{"formula": "AlTi2N", "sg": "P63/mmc", "case": "Mn diffusing interstitially", "xc": "PBEsol on r2SCAN geometries", "transition-state manganese magnetic moment [μB]": 2.03}
{"formula": "hafnium carbide (HfC)", "sg": "Fm-3m", "case": "Mn diffusing interstitially", "xc": "RPBE on r2SCAN geometries", "transition-state manganese magnetic moment [μB]": 1.09}
{"formula": "AlSc", "sg": "Pm-3m", "case": "Al-site Mn", "xc": "PBEsol on r2SCAN geometries", "μ(Mn) [μB]": 0}
{"formula": "osmium (Os)", "sg": "P63/mmc", "case": "vacancy-assisted Mn migration, on the Os sublattice, in a pair with one Os vacancy", "xc": "PBEsol on r2SCAN geometries", "transition-state manganese magnetic moment [μB]": 0.94}